Calculated properties

In experiments on CdS (P63mc), the formation enthalpy is -161.9 kJ/mol (single crystal, 298 K). wurtzite CdS was studied in DFT-PBE, where its formation energy per atom equals -0.66 eV atom⁻¹.